Q: What does r2SCAN+rVV10 with HSE06 band edges give for the trigonal Ge2Sb2Te5(0001)/rhombohedral YOF(0001) interface?
A: The valence band lineup (Ge2Sb2Te5 measured from YOF) is 2.83 eV and the conduction band lineup (Ge2Sb2Te5 measured from YOF) is -3.50 eV.

Task: estimate the r2SCAN+rVV10 with HSE06 band edges result for the tetragonal ZnIn2Te4(100)/hexagonal YInO3(10-10) interface.
Answer: valence band lineup (ZnIn2Te4 measured from YInO3) 1.04 eV and conduction band lineup (ZnIn2Te4 measured from YInO3) -1.09 eV

Task: estimate the r2SCAN+rVV10 with HSE06 band edges result for the monoclinic Al2O3(100)/tetragonal Si3Ge(210) [diamond structure (310)] interface.
Answer: valence band lineup (Al2O3 measured from Si3Ge) -3.96 eV and conduction band lineup (Al2O3 measured from Si3Ge) 1.86 eV

Task: estimate the r2SCAN+rVV10 with HSE06 band edges result for the rhombohedral MgTiO3(0001)/hexagonal BN(0001) interface.
Answer: valence band lineup (MgTiO3 measured from BN) 0.494 eV and conduction band lineup (MgTiO3 measured from BN) 0.243 eV

Task: estimate the r2SCAN+rVV10 with HSE06 band edges result for the orthorhombic CuSbS2(001)/cubic GaP(100) interface.
Answer: valence band lineup (CuSbS2 measured from GaP) -0.529 eV and conduction band lineup (CuSbS2 measured from GaP) -1.10 eV

Q: What does r2SCAN+rVV10 with HSE06 band edges give for the hexagonal K3Sb(0001)/cubic Ge(111) interface?
A: The valence band lineup (K3Sb measured from Ge) is -0.568 eV and the conduction band lineup (K3Sb measured from Ge) is -0.370 eV.

Q: What does r2SCAN+rVV10 with HSE06 band edges give for the orthorhombic HfGeTe4(010)/tetragonal CuInS2(110) interface?
A: The valence band lineup (HfGeTe4 measured from CuInS2) is 0.662 eV and the conduction band lineup (HfGeTe4 measured from CuInS2) is 0.125 eV.

Q: What does r2SCAN+rVV10 with HSE06 band edges give for the cubic InAs(110)/cubic C(110) interface?
A: The valence band lineup (InAs measured from C) is -0.212 eV and the conduction band lineup (InAs measured from C) is -5.23 eV.

Q: What does r2SCAN+rVV10 with HSE06 band edges give for the rhombohedral Al2O3(0001)/orthorhombic SrSi6N8(010) interface?
A: The valence band lineup (Al2O3 measured from SrSi6N8) is -1.29 eV and the conduction band lineup (Al2O3 measured from SrSi6N8) is 2.47 eV.

Task: estimate the r2SCAN+rVV10 with HSE06 band edges result for the tetragonal FeF2(101)/TiO2(100) [P4_2/mnm] interface.
Answer: valence band lineup (FeF2 measured from TiO2) 1.28 eV and conduction band lineup (FeF2 measured from TiO2) 1.62 eV

Task: estimate the r2SCAN+rVV10 with HSE06 band edges result for the cubic LaAlO3(110)/orthorhombic CaSnO3(010) interface.
Answer: valence band lineup (LaAlO3 measured from CaSnO3) 0.283 eV and conduction band lineup (LaAlO3 measured from CaSnO3) 0.943 eV

Q: What does r2SCAN+rVV10 with HSE06 band edges give for the monoclinic HfSe3(001)/cubic BaO(100) interface?
A: The valence band lineup (HfSe3 measured from BaO) is -0.0439 eV and the conduction band lineup (HfSe3 measured from BaO) is -2.44 eV.

Q: What does r2SCAN+rVV10 with HSE06 band edges give for Fdd2 PdF4(110) on Fd-3m Si(111)?
A: The valence band lineup (PdF4 measured from Si) is -1.40 eV and the conduction band lineup (PdF4 measured from Si) is 0.443 eV.

Q: What does r2SCAN+rVV10 with HSE06 band edges give for the orthorhombic YScO3(001)/tetragonal BaTiO3(110) interface?
A: The valence band lineup (YScO3 measured from BaTiO3) is 0.400 eV and the conduction band lineup (YScO3 measured from BaTiO3) is 3.42 eV.

Q: What does r2SCAN+rVV10 with HSE06 band edges give for the InSe(0001) [P6_3/mmc]/rhombohedral Al4C3(0001) interface?
A: The valence band lineup (InSe measured from Al4C3) is -0.867 eV and the conduction band lineup (InSe measured from Al4C3) is -1.89 eV.

Q: What does r2SCAN+rVV10 with HSE06 band edges give for the orthorhombic BeAl2O4(010)/cubic CdTe(100) interface?
A: The valence band lineup (BeAl2O4 measured from CdTe) is -3.64 eV and the conduction band lineup (BeAl2O4 measured from CdTe) is 3.48 eV.